## Zn3SSeTe (P3m1), Sb substituting for Se (site 1 of 2), 1 in 6
GGA-PBE results
remark: doubtful
net spin moment of the cell: 0.087 μB
largest spin moment on one atom: 0.014 μB